Lu₅N₃O₃ [Pmm2, #25] / SevenNet-l3i5 (machine-learned potential) (remark: without LO-TO splitting) / maximum zone-center phonon frequency (no LO-TO splitting) 712 cm^-1
Hf₃Ta₂TiN₆ [P3m1, #156] / MACE-MPA-0 (machine-learned potential) (remark: without LO-TO splitting) / maximum zone-center phonon frequency (no LO-TO splitting) 620 cm^-1
Ba₇Y₃C₂ [Cmmm, #65] / GGA-PBEsol (remark: without LO-TO splitting) / maximum zone-center phonon frequency (no LO-TO splitting) 333 cm^-1
Hf₂Mo₂TiO₁₀ [R3m, #160] / CHGNet 0.3.0 (machine-learned potential) (remark: without LO-TO splitting) / maximum zone-center phonon frequency (no LO-TO splitting) 596 cm^-1
Mo₈Pd [I4/mmm, #139] / EAM (force field) (remark: without LO-TO splitting) / maximum zone-center phonon frequency (no LO-TO splitting) 253 cm^-1
SrSiF [R-3m] / DFT-LDA (remark: without LO-TO splitting) / maximum zone-center phonon frequency (no LO-TO splitting) 422 cm^-1
Fe2AgAl3 [P4/mmm] / MACE-MPA-0 (machine-learned potential) (remark: without LO-TO splitting) / maximum zone-center phonon frequency (no LO-TO splitting) 308 cm^-1
BaSP₂O₈ [C2/m, #12] / MACE-MPA-0 (machine-learned potential) (remark: without LO-TO splitting) / maximum zone-center phonon frequency (no LO-TO splitting) 1103 cm^-1